{"compound": "trivalent silicon defect bonded to three carbon atoms near the interface of SiO2 on the polar faces of 4H-SiC", "system": "0.8 Å into the 4H-SiC from interface 1, the Si face, (0001), of 4H-SiC against SiO2, total charge 0, reaction: Si-H + H′2 → Si-H′ + HH′", "method": "HISS", "remark": "one path at one site in one model; an end point may not be fully relaxed; the reactants have a lower arrangement; the same calculation in HSE06 missed its lab check", "reactant-state energy measured from the neutral passivated site and a gas-phase H2 molecule at infinite separation [eV]": 0.16}